Computed values

[r2SCAN+rVV10] free-standing h-BN monolayer with one B vacancy, the 3 atoms bordering it swapped for O, plus one In adatom (remark: this method missed its lab check): binding energy (at its deepest site, against the free atom, positive if bound) = 0.49 eV, energy relative to the free atom (at the transition state for passing through) = 4.36 eV, energy relative to bulk In (at its deepest site) = 2.15 eV, energy relative to bulk In (at the transition state for passing through) = 7.01 eV, energy relative to an adatom on the pristine sheet (at its deepest site) = -0.17 eV, energy relative to an adatom on the pristine sheet (at the transition state for passing through) = 4.68 eV
[PBEsol on rescaled r2SCAN geometries] copper [No. 225], interstitial N paired with Cl substituting for Cu, 108-site supercell, pair distance 2.69 Å, no shared host neighbors, N coordinated to 5 Cu (remark: not checked against measurements): binding energy (positive if they attract) = 0.001 eV
[RPBE on r2SCAN+rVV10 geometries] lone W atom on a one-layer-thick, defect-free h-BN membrane without a substrate (remark: the same calculation in r2SCAN+rVV10 missed its lab check): binding energy (at its deepest site, against the free atom, positive if bound) = -0.12 eV, energy relative to the free atom (at the transition state for passing through) = 3.89 eV
[r2SCAN+rVV10] lone bismuth atom on a free-standing one-layer 1T-ZrS₂ membrane with one missing S atom in the top face (remark: this method missed its lab check; may not be converged): binding energy (at its deepest site, against the free atom, positive if bound) = 2.61 eV, energy relative to the free atom (at the transition state for passing through) = 1.33 eV, energy relative to bulk Bi (at its deepest site) = -0.06 eV, energy relative to bulk Bi (at the transition state for passing through) = 3.87 eV, energy relative to an adatom on the pristine sheet (at its deepest site) = -2.16 eV, energy relative to an adatom on the pristine sheet (at the transition state for passing through) = 1.77 eV